Simulation summary

| compound | theory | result |
|---|---|---|
| Si-site P impurity in the amorphous overlayer of Ti0.33(Si,Ge)0.67/Si0.5Ge0.5 contact sample #2 (site #6, neighbors Ti ×6, Ge ×1, Si ×1) | PET-MAD (a learned potential, unrelaxed) | segregation energy E_seg from the bulk -0.781 eV |
| sample 3 of the junction between Si0.5Ge0.5 and amorphous Ti0.62(Si,Ge)0.38 with Ga in place of Ge (atomic layer 3, site 3, first coordination shell: 1 Ti, 1 Ge, 2 Si) | PET-MAD (a learned potential, unrelaxed) | segregation energy E_seg from the bulk 0.175 eV |
| S for Ge in plane 3 (site 5, with 4 Si as neighbours) at a contact of amorphous Ti0.50(Si,Ge)0.50 on Si0.5Ge0.5, wide sample 1 | r²SCAN (VASP, relaxed) | segregation energy E_seg from the bulk -0.917 eV; electron barrier height shift -0.421 eV; ΔV (doped − undoped) 0.375 Å3 |
| P for Si in plane 2 (site 4, with 3 Ti and 3 Si as neighbours) at a contact of amorphous Ti0.50Si0.50 on Si, sample 17 | r²SCAN (VASP, relaxed) | segregation energy E_seg from the bulk -0.463 eV; electron barrier height shift -0.188 eV; ΔV (doped − undoped) -1.92 Å3 |
| Ga_i in the a-Ti0.50Ge0.50 layer of a contact to Ge (site 2, coordination 1 Ti + 5 Ge, sample 1) | HSE06+SOC | segregation energy E_seg from the bulk 0.316 eV; electron barrier height shift -0.133 eV |
| In-doped a-Ti0.50Si0.50/Si contact sample 4 (dopant on Si site 4, layer 2, coordination: 1 Ti + 4 Si) | r²SCAN (VASP, relaxed, spin orbit: False) | segregation energy E_seg from the bulk -1.04 eV; electron barrier height shift 0.205 eV; ΔV (doped − undoped) 4.51 Å3 |
| Se substituting for Si in the amorphous Ti0.50(Si,Ge)0.50 contact film on Si0.5Ge0.5 (site 29 with 7 Ti, 1 Ge and 1 Si neighbors, wide sample 9) | r²SCAN (VASP, relaxed) | segregation energy E_seg from the bulk -1.73 eV; electron barrier height shift 0.000349 eV; ΔV (doped − undoped) -0.483 Å3 |
| Se in a void of the film (site 1, with 1 Ti and 6 Si as neighbours) at a contact of amorphous Ti0.50Si0.50 on Si, wide sample 4 | PET-MAD (a learned potential, unrelaxed) | segregation energy E_seg from the bulk 0.191 eV |
| Sn-doped a-Zr0.50Si0.50/Si contact (sample 2, dopant on Si site 2 in the film, coordination 5 Zr + 1 Si) | r²SCAN (VASP, relaxed, spin orbit: False) | segregation energy E_seg from the bulk 0.151 eV; electron barrier height shift -0.0239 eV; ΔV (doped − undoped) 4.75 Å3 |
| amorphous Ti0.50Si0.50 contact on Si (wide sample 3) with S in place of the Si atom at site 1 in the film (adjacent to 2 Ti and 3 Si) | HSE06+SOC | segregation energy E_seg from the bulk -2.66 eV; electron barrier height shift 0.0835 eV |
| B for Si in plane 4 (site 1, with 1 Ge and 3 Si as neighbours) at a contact of amorphous Ti0.50(Si,Ge)0.50 on Si0.5Ge0.5, sample 3 | r²SCAN (VASP, relaxed) | segregation energy E_seg from the bulk -0.193 eV; electron barrier height shift 0.603 eV; ΔV (doped − undoped) -16.5 Å3 |
| In_Si at the a-Ni0.50Si0.50/Si contact (plane 3, site 1, 4 Si neighbours, sample 3) | r²SCAN (VASP, relaxed, spin orbit: False) | segregation energy E_seg from the bulk -0.00394 eV; electron barrier height shift 0.0856 eV; ΔV (doped − undoped) 6.36 Å3 |
| Al_Si at the a-Mo0.33Si0.67/Si contact (plane 2, site 1, 4 Si neighbours, sample 1) | r²SCAN (VASP, relaxed, force limit: 0.01) | segregation energy E_seg from the bulk -0.731 eV; electron barrier height shift 0.261 eV; ΔV (doped − undoped) 1.98 Å3 |
| Al for Si in plane 5 (site 1, with 1 Ge and 3 Si as neighbours) at a contact of amorphous Ti0.33(Si,Ge)0.67 on Si0.5Ge0.5, sample 4 | HSE06+SOC | segregation energy E_seg from the bulk -0.369 eV; electron barrier height shift 1.02 eV |
| B_Si at the a-Hf0.50Si0.50/Si contact (plane 4, site 2, 4 Si neighbours, sample 1) | r²SCAN (VASP, relaxed) | segregation energy E_seg from the bulk -0.359 eV; electron barrier height shift 0.842 eV; ΔV (doped − undoped) -10.7 Å3 |
| Al_Si at the a-Ti0.50Si0.50/Si contact (plane 4, site 1, 4 Si neighbours, sample 14) | PET-MAD (a learned potential, unrelaxed) | segregation energy E_seg from the bulk -0.168 eV |
| Ga for Si in plane 3 (site 1, with 4 Si as neighbours) at a contact of amorphous Ti0.50Si0.50 on Si, sample 2 | HSE06+SOC | segregation energy E_seg from the bulk -1.31 eV; electron barrier height shift 0.256 eV |
| B for Si in the film (site 11, with 5 Ti and 3 Si as neighbours) at a contact of amorphous Ti0.33Si0.67 on Si, sample 4 | r²SCAN (VASP, relaxed, force limit: 0.01) | segregation energy E_seg from the bulk -0.703 eV; electron barrier height shift -0.212 eV; ΔV (doped − undoped) -0.725 Å3 |
| phosphorus incorporated on the silicon site surrounded by 1 Ni, 2 Ge and 2 Si (plane 2, site 4) in sample 4 of Si0.5Ge0.5 contacted with amorphous Ni0.50(Si,Ge)0.50 | r²SCAN (VASP, relaxed) | segregation energy E_seg from the bulk -1.07 eV; electron barrier height shift -0.155 eV; ΔV (doped − undoped) 0.0116 Å3 |
| B_Si at the a-Pt0.50Si0.50/Si contact (plane 4, site 2, 4 Si neighbours, sample 1) | PET-MAD (a learned potential, unrelaxed) | segregation energy E_seg from the bulk 0.0575 eV |
| Sn-doped a-Ti0.62Si0.38/Si contact (sample 4, dopant on Si site 7 in the film, coordination 7 Ti + 2 Si) | PET-MAD (a learned potential, unrelaxed) | segregation energy E_seg from the bulk 1.07 eV |
| As_Si at the a-Ti0.50Si0.50/Si contact (plane 5, site 1, 4 Si neighbours, sample 1) | r²SCAN (VASP, relaxed) | segregation energy E_seg from the bulk -0.195 eV; electron barrier height shift -0.590 eV; ΔV (doped − undoped) 2.78 Å3 |
| In_Si at the a-Zr0.50Si0.50/Si contact (plane 2, site 3, 4 Si neighbours, sample 1) | r²SCAN (VASP, relaxed) | segregation energy E_seg from the bulk -0.769 eV; electron barrier height shift 0.132 eV; ΔV (doped − undoped) 3.96 Å3 |
| As for Si in plane 1 (site 1, with 2 Ge and 2 Si as neighbours) at a contact of amorphous Ti0.33(Si,Ge)0.67 on Si0.5Ge0.5, sample 2 | HSE06+SOC | segregation energy E_seg from the bulk -1.07 eV; electron barrier height shift -0.259 eV |